Calculated properties

[harmonic transition-state theory on optB88-vdW//rev-vdW-DF2] surface reaction CHCCHCCH_ads → CHCCH_ads + CHC_ads over Mo(321) (remark: the same calculation in rev-vdW-DF2 missed its lab check on barriers): log10 k_fwd (s⁻¹) at 200 °C = 4.2, log10 k_fwd (s⁻¹) at 300 °C = 5.8, log10 k_fwd (s⁻¹) at 400 °C = 7.0, log10 of the site-normalized backward rate constant in s⁻¹ at unit coverages, 300 °C = 0.3